First-principles data

Within r2SCAN ΔSCF on r2SCAN+rVV10 geometries, a surface Ag atom (bonded to 9 Ag, and to Mo of the adsorbate; 0.1 Å below the adsorbate-free surface's top heavy atom) beside the adsorbed product of the step MoO2Cl2 → MoO2Cl* + Cl* on pristine silver (111) substrate (adsorption density 0.87 nm⁻²) (remark: its lab check passed, but had no case like this; the product may have lower forms) is found to have an E_B(Ag 3d5/2) (E_F = 0, calibrated to one experimental line) of 368.36 eV, an Ag 3d5/2 binding energy shift relative to the substrate peak of 0.04 eV, an initial-state term of ΔE_B(Ag 3d5/2) relative to the substrate line of 0.19 eV and an Ag 3d5/2 core-level shift from the substrate line (final-state part only) of -0.15 eV.